{"formula": "FeGa2SnO6", "sg": "P1", "xc": "r2SCAN+U", "net magnetic moment [μB per atom]": 0.40}
{"formula": "NH4Gd(C2O4)2·H2O", "sg": "No. 13", "xc": "r2SCAN+rVV10", "hole mass (along c) [m_e]": 2.1, "hole mass (normal to the bc plane) [m_e]": 6.9}
{"formula": "HfCoNiPt", "sg": "Pmmm", "xc": "r2SCAN", "bulk modulus [GPa]": 211}
{"formula": "Sc2SnS", "sg": "No. 160", "xc": "r2SCAN", "mean Bader basin volume (Sc) [Å³]": 12.3, "mean Bader basin volume (Sn) [Å³]": 34.2, "mean Bader basin volume (S) [Å³]": 24.1}
{"formula": "NdZn5", "sg": "P6/mmm", "xc": "r2SCAN", "remark": "metallic, and in good metals electrons carry most of the heat", "electronic thermal conductivity by Wiedemann Franz at 300 K [W/(m K)]": 27, "bulk over shear modulus": 1.91, "longitudinal sound speed [km/s]": 4.43, "transverse sound speed [km/s]": 2.46, "mean sound speed [km/s]": 2.74, "Debye temperature [K]": 316, "minimum lattice thermal conductivity [W/(m K)]": 0.78}
{"formula": "BaCo2Ga2", "sg": "No. 70", "xc": "r2SCAN", "shear modulus [GPa]": 20.2, "Young's modulus [GPa]": 54.2, "Poisson ratio": 0.34, "density [g/cm³]": 6.51, "hydrostatic bulk modulus [GPa]": 51.7, "universal anisotropy index": 1.3}
{"formula": "Sr4ZnIn2", "sg": "No. 166", "xc": "r2SCAN", "mean Bader basin volume (Sr) [Å³]": 25.1, "mean Bader basin volume (Zn) [Å³]": 36.0, "mean Bader basin volume (In) [Å³]": 62.3}
{"formula": "ScRu2Al2", "sg": "No. 127", "xc": "r2SCAN", "formation energy [eV per atom]": -0.65}
{"formula": "V12FeSi3", "sg": "No. 47", "xc": "r2SCAN", "field gradient Vzz (Fe) [×10²¹ V/m²]": 0.33, "field gradient's asymmetry (Fe)": 0.14}
{"formula": "Rb2Pb3I8", "sg": "C2/m", "xc": "r2SCAN+rVV10", "mean Bader basin volume (Rb) [Å³]": 29.9, "mean Bader basin volume (Pb) [Å³]": 26.9, "mean Bader basin volume (I) [Å³]": 54.8}
{"formula": "K2Zn6O7", "sg": "P42/mnm", "xc": "r2SCAN shifted to the HSE06 gap", "refractive index at long wavelengths": 1.88, "electronic permittivity": 3.53, "refractive index at 589 nm": 1.94, "birefringence at long wavelengths": 0.006, "birefringence at 589 nm": 0.027, "onset of direct absorption at 1 per μm [eV]": 2.70}
{"formula": "ordered K1.5Na0.5SO3", "sg": "No. 164", "xc": "r2SCAN", "electrons per atom (filled shells, K 3p)": 6.0, "band centre from the valence band top (filled shells, K 3p) [eV]": -12.24, "electrons per atom (filled shells, S 3p)": 2.1, "band centre from the valence band top (filled shells, S 3p) [eV]": -5.18, "electrons per atom (filled shells, O 2p)": 5.0, "band centre from the valence band top (filled shells, O 2p) [eV]": -3.14}